First-principles data

According to rev-vdW-DF2, the adsorption system SiHOC(CH3)(CHC(CH3)(O)) on rhodium (111) has a Si–H bond length in the adsorbate of 1.50 Å.
At the rev-vdW-DF2 level, the cyclo-C(CH3)N(CH3)SiHN(CH3) adsorption structure on Ir(111) shows a Si–H bond length in the adsorbate of 1.51 Å.
According to rev-vdW-DF2, the SiH3Cl adsorbate on the Si termination of TiSi2(111) (C54 structure) with an existing chlorine adlayer of 10.3 atoms nm⁻² (1.36 nm² of surface per periodic cell) (remark: the surface itself rearranges; the layer rearranges into a lower form than its reference; the layer has a lower arrangement that the search missed; may include a further rebuilding of the surface) has a Si–H bond length in the adsorbate of 1.49 Å and a Si–Cl bond length in the adsorbate of 2.07 Å.